Computed values

C14 Laves phase ZrRu$_{2}$ by r²SCAN -> shear modulus 67 GPa, Young's modulus E 184 GPa
monoclinic Sr$_{8}$LuMn$_{15}$Sb$_{16}$ (Cm, monoclinic) by r²SCAN+rVV10 -> shear modulus 26 GPa, Young's modulus E 67 GPa